First-principles data

reaction WO(NH₂)₂(g) + e⁻ → W(NH₂)₂⁻(g) + O(g); PBE0-D3(BJ)//ωB97X-D3(BJ) (remark: not checked against measurements); reaction threshold energy from thermochemistry at 0 K 7.19 eV
reaction PH₂(OH)(g) + e⁻ → PH(OH)⁺(g) + H⁻(g) + e⁻; CCSD(T)//ωB97X-D3(BJ) (remark: not checked against measurements); reaction threshold energy from thermochemistry at 0 K 10.82 eV
gas-phase dissociative electron attachment e⁻ + In(MeCp)Me → InMe⁻ + MeCp; B2GP-PLYP-D3(BJ)//ωB97X-D3(BJ) (remark: not checked against measurements); reaction threshold energy from thermochemistry at 0 K 1.08 eV
gas-phase dissociative electron attachment e⁻ + SnMe(NH2)3 → SnMe(NH2)2 + NH2⁻; ωB97M-V//ωB97X-D3(BJ) (remark: not checked against measurements); reaction threshold energy from thermochemistry at 0 K 2.51 eV